Calculated properties

## BaScSe2F (P4/mmm)
DFT (r2SCAN) results
static dielectric constant: 22.3

## GdWO4Cl (C2/m)
r2SCAN and HSE06 results
static dielectric constant: 8.6

## Ba3SeF3 (R-3)
r2SCAN and r2SCAN+rVV10 results
static dielectric constant: 11.6

## chalcopyrite CuAlTe2
r2SCAN and r2SCAN+rVV10 results
static dielectric constant: 10.1

## Ba2Hf7O16 (R-3)
DFT (r2SCAN) results
static dielectric constant: 19.6

## Na2CoCl4 (Pnma)
r2SCAN+U and HSE06 results
static dielectric constant: 4.6

## Ba3Co2RuO9 (Cm)
r2SCAN+U and HSE06 results
static dielectric constant: 18.8

## gurimite (Ba3V2O8)
DFT (r2SCAN) results
static dielectric constant: 19.4
measured: static permittivity 13 (ceramic, at microwave frequency)

## RbFe2Se3 (Cmcm)
r2SCAN+rVV10 and HSE06 results
static dielectric constant: 9.1

## MgSb2F12 (P-1)
r2SCAN and r2SCAN+rVV10 results
static dielectric constant: 4.4

## SmPO4 (P6_422)
DFT (r2SCAN) results
static dielectric constant: 8.0
measured: SmPO4 (P21/c): static permittivity 11.1 (ceramic, at microwave frequency)

## Ca4MgNi3Si8O24 (C2)
r2SCAN+U and HSE06 results
static dielectric constant: 8.2

## 4H-ZnSe
DFT (r2SCAN) results
static dielectric constant: 9.4
measured: ZnSe (phase not stated): static permittivity 9.1 (single crystal, low frequency, cubic)

## PbGaO(BO3) (Pnma)
DFT (r2SCAN) results
static dielectric constant: 12.5

## Ag2ZnF4 (Pbam)
DFT (r2SCAN) results
static dielectric constant: 9.8

## AgBiZrS4 (Imma)
DFT (r2SCAN) results
static dielectric constant: 33.3

## Ca5In2Sb6 (Pbam)
r2SCAN and r2SCAN+rVV10 results
static dielectric constant: 19.6

## LiCaP3O9 (P-1)
DFT (r2SCAN) results
static dielectric constant: 6.6

## Mg4SiS6 (Cc)
DFT (r2SCAN) results
static dielectric constant: 9.8

## Cu4TiSe4 (I-42m)
DFT (r2SCAN) results
static dielectric constant: 10.7

## low-temperature tetragonal La2NiO4
PBEsol+U results
static dielectric constant: 25.2

## ordered Sr0.5Ca0.5MgF4 (I-4)
DFT (r2SCAN) results
static dielectric constant: 12.8

## Ca2ZnMoO6 (P21/c)
DFT (r2SCAN) results
static dielectric constant: 33.3

## Ca5As3F (I4/mcm)
DFT (r2SCAN) results
static dielectric constant: 25.2